First-principles data

When an O vacancy near the interface of SiO2 on 4H-SiC(11-20) (3.2 Å into the amorphous SiO2 from interface 1, total charge 0, reaction: Si-Si + H2 → Si-H + H-Si) is calculated with HSE06 hybrid DFT (remark: one path at one site in one model; may include a change elsewhere in the stack; not checked against measurements), the initial-state energy, E$_{IS}$, with the lone neutral site and H$_2$ in the gas phase as the energy zero is 0.11 eV, the energy at the top of the minimum-energy path relative to the unreacted neutral site and isolated H$_2$ is 2.75 eV and the energy of the final state with respect to the neutral site plus free H$_2$ is -0.05 eV.